Calculated properties

Task: estimate the r2SCAN result for carbon trapped by the aluminum vacancy in cubic platinum dialuminide (space group Fm-3m) (C next to 4 Al and 1 Pt, host Pt displaced off the lattice sites) (remark: not checked against measurements; the lowest interstitial has a host atom off its site, which may take a high barrier to reach; in the undisturbed crystal it would dissolve less, bind to vacancies more strongly and perhaps move faster).
Answer: binding energy of interstitial carbon to the vacancy excluding ZPE (positive for attraction) 0.57 eV and binding energy Eb between the vacancy and the C interstitial (zero-point vibrations included, positive if binding is favourable) 0.56 eV

Q: What does r2SCAN give for carbon trapped by the nickel vacancy in orthorhombic nickel monosilicide (space group Pnma) (C next to 4 Si and 1 Ni) (remark: not checked against measurements)?
A: The binding energy of interstitial carbon to the vacancy excluding ZPE (positive for attraction) is 1.88 eV and the binding energy Eb between the vacancy and the C interstitial (zero-point vibrations included, positive if binding is favourable) is 1.89 eV.

Q: What does r2SCAN+rVV10 on rescaled r2SCAN geometries give for carbon trapped by the iridium vacancy in tetragonal iridium oxide (space group P42/mnm) (C next to 3 O) (remark: not checked against measurements)?
A: The binding energy of interstitial carbon to the vacancy excluding ZPE (positive for attraction) is 5.40 eV and the zero-point-corrected vacancy binding energy E_bind of interstitial C (ZPE from r2SCAN, positive when binding is favorable) is 5.37 eV.

Q: What does PBEsol on rescaled r2SCAN geometries give for carbon trapped by the nitrogen vacancy in hexagonal AlTi2N (space group P63/mmc) (C next to 6 Ti) (remark: not checked against measurements; the lowest interstitial has a host atom off its site, which may take a high barrier to reach; in the undisturbed crystal it would dissolve less, bind to vacancies more strongly and perhaps move faster)?
A: The binding energy of interstitial carbon to the vacancy excluding ZPE (positive for attraction) is 3.74 eV and the zero-point-corrected vacancy binding energy E_bind of interstitial C (ZPE from r2SCAN, positive when binding is favorable) is 3.74 eV.